First-principles data

Si_C near the 4H-SiC(11̄00)/SiO₂ interface, 5.6 Å inside the 4H-SiC as measured from interface 1, site with 4 bonds to Si by HSE06 hybrid DFT (remark: one site in one model; this method missed its lab check) → one third of the trace of the 29Si hyperfine tensor A, atom with the most spin, charge state +1 -6.7 MHz